Simulation summary

Crystal	Symmetry	System	Theory	Remark	Result
CaAg6Ge2	P4/mmm	(001)-plane biaxial strain: +2%	HSE12s	-	mean density of states in a window of roughly ±0.2 eV centred on EF 0.240 states/eV per atom; strain energy per atom 3.964 meV per atom; avg. in-plane stress (+ = tension) 1.383 GPa
BePbSn2As4	I-4	-	LDA	-	mean density of states in a window of roughly ±0.2 eV centred on EF 0.507 states/eV per atom
Nb5Pd2	I4/mmm	-	WC	-	mean density of states in a window of roughly ±0.2 eV centred on EF 0.912 states/eV per atom
WAl8	I4/mmm	-	TASK	-	mean density of states in a window of roughly ±0.2 eV centred on EF 0.425 states/eV per atom
SrCuO2	Cmcm	-	SG4	-	mean density of states in a window of roughly ±0.2 eV centred on EF 0.173 states/eV per atom
titanium monoselenide	P63/mmc	in the TiPo lattice	PBEsol	-	mean density of states in a window of roughly ±0.2 eV centred on EF 1.044 states/eV per atom; ⟨vF⟩ 1.874 10⁵ m/s
Sn3Ge2Si3	P3m1	-	HSE06	-	mean density of states in a window of roughly ±0.2 eV centred on EF 0.113 states/eV per atom
Pd5Cu	Cmmm	+1.5% biaxial strain in the (001) plane	SCAN+rVV10	-	mean density of states in a window of roughly ±0.2 eV centred on EF 1.240 states/eV per atom
D019 Ti3In	P63/mmc	+0.5% [1-100] uniaxial strain	AM05	-	mean density of states in a window of roughly ±0.2 eV centred on EF 0.995 states/eV per atom
CoMn3	P4/nmm	-	r2SCAN+rVV10	doubtful: the cells may be in different spin or electronic states, so their differences needn't come from the stated change	mean density of states in a window of roughly ±0.2 eV centred on EF 1.037 states/eV per atom; spin polarisation of the electronic states near the Fermi level -14.07 %
GeBi2Se4	R-3m	-0.8% biaxial strain in the (0001) plane	LDA	-	mean density of states in a window of roughly ±0.2 eV centred on EF 0.434 states/eV per atom
Hf2V2CN3	Cmmm	-	r2SCAN	-	mean density of states in a window of roughly ±0.2 eV centred on EF 0.479 states/eV per atom
Ti3PtAu2	P4/mmm	-	OFR2	-	mean density of states in a window of roughly ±0.2 eV centred on EF 1.226 states/eV per atom; spin polarisation of the electronic states near the Fermi level 28.90 %; largest on-site spin moment 0.825 μ_B
Sc5Co4Pb	P4/mmm	-	PBEsol	-	mean density of states in a window of roughly ±0.2 eV centred on EF 0.518 states/eV per atom; spin polarisation of the electronic states near the Fermi level 7.00 %; largest on-site spin moment 0.361 μ_B; E_MCA (positive: easy axis, negative: easy plane) 0.003 meV per atom; K_MCA (> 0 for an easy axis) 0.032 MJ/m³; μ_orb of the most magnetic element 0.011 μ_B
TiNb3W3Al	R3	-	PBEsol	-	mean density of states in a window of roughly ±0.2 eV centred on EF 0.642 states/eV per atom
NiGaSe2	P-4m2	under 3 GPa	r2SCAN	-	mean density of states in a window of roughly ±0.2 eV centred on EF 0.643 states/eV per atom; ⟨vF⟩ 3.026 10⁵ m/s
gold	-	(111)-plane biaxial strain: +1.5%	HSE06	-	mean density of states in a window of roughly ±0.2 eV centred on EF 0.231 states/eV per atom; ⟨vF⟩ 16.62 10⁵ m/s; avg. in-plane stress (+ = tension) 1.599 GPa
AuSi4	Ccce	-	HSE06	doubtful: the k-mesh, or the interpolation on it, may be too coarse	mean density of states in a window of roughly ±0.2 eV centred on EF 0.313 states/eV per atom
Sr2ZrTaO6	Fm-3m	-0.5% [110] uniaxial strain	PBEsol	-	mean density of states in a window of roughly ±0.2 eV centred on EF 0.190 states/eV per atom; strain energy per atom 0.186 meV per atom; σ (uniaxial, tension positive) -0.878 GPa
TiMo2TaSi4	Pmm2	under biaxial strain of +2.4% in the (100) plane, other dimensions fixed	LDA	doubtful	mean density of states in a window of roughly ±0.2 eV centred on EF 0.479 states/eV per atom
V4AlB5	Amm2	at 1.5 GPa	r2SCAN	-	mean density of states in a window of roughly ±0.2 eV centred on EF 0.444 states/eV per atom
Mg3Y4Ag	P4/mmm	-	rVV10	-	mean density of states in a window of roughly ±0.2 eV centred on EF 1.151 states/eV per atom
In3AlP4	R-3m	+3% uniaxial strain along [0001], other dimensions held	LDA	doubtful	mean density of states in a window of roughly ±0.2 eV centred on EF 0.525 states/eV per atom
Ti6Cd2C	Fm-3m	-	PBEsol	-	mean density of states in a window of roughly ±0.2 eV centred on EF 1.410 states/eV per atom; spin polarisation of the electronic states near the Fermi level 10.83 %; largest on-site spin moment 0.122 μ_B
PuZn2	Fd-3m	-	LDA	-	mean density of states in a window of roughly ±0.2 eV centred on EF 1.780 states/eV per atom; spin polarisation of the electronic states near the Fermi level 75.77 %; Voigt–Reuss–Hill shear modulus 33.41 GPa; Hill Young's modulus EH 89.35 GPa; elastic stiffness constant C11 169.1 GPa; elastic stiffness constant C12 52.64 GPa
dicobalt germanide	P-62m	-	r2SCAN	-	mean density of states in a window of roughly ±0.2 eV centred on EF 0.883 states/eV per atom; spin polarisation of the electronic states near the Fermi level -72.71 %; largest on-site spin moment 1.394 μ_B
full-Heusler VCo2Sn	-	-	rSCAN	-	mean density of states in a window of roughly ±0.2 eV centred on EF 0.810 states/eV per atom; ⟨vF⟩ 1.802 10⁵ m/s; spin polarisation of the electronic states near the Fermi level 99.99 %; largest on-site spin moment 1.145 μ_B
Sr2Cr2O5	Pmmm	FM state	optB86b-vdW	doubtful	mean density of states in a window of roughly ±0.2 eV centred on EF 0.624 states/eV per atom; spin polarisation of the electronic states near the Fermi level 87.63 %; largest on-site spin moment 2.269 μ_B
Ti2Cr2N3	I4/mmm	-	LDA	-	mean density of states in a window of roughly ±0.2 eV centred on EF 0.605 states/eV per atom
Ti6InBi	Pm-3	-	PBEsol	-	mean density of states in a window of roughly ±0.2 eV centred on EF 1.621 states/eV per atom; Voigt–Reuss–Hill shear modulus 31.79 GPa; Hill Young's modulus EH 87.50 GPa; elastic stiffness constant C11 208.6 GPa; elastic stiffness constant C12 72.72 GPa; elastic stiffness constant C44 18.06 GPa
HfTi2Cr2N5	R3m	under biaxial strain of +2.4% in the (0001) plane, other dimensions fixed	r2SCAN+rVV10	-	mean density of states in a window of roughly ±0.2 eV centred on EF 0.277 states/eV per atom; spin polarisation of the electronic states near the Fermi level -6.85 %; largest on-site spin moment 2.587 μ_B
Nb2V2C3	C2/m	-	HSE12s+SOC	-	mean density of states in a window of roughly ±0.2 eV centred on EF 0.373 states/eV per atom